DFT results

We ran r2SCAN on O substituting for F in K3H2F (space group Immm) (1 in 5) and found that its net spin magnetization integrated over the cell is 1 μB and its maximum atom-resolved spin moment is 0.929 μB.